Na₂Ca₃B₅O₈(SO₄)₂(OH)₂Cl (C2/c) by DFT-HSE06 -> computed E_gap 7.5 eV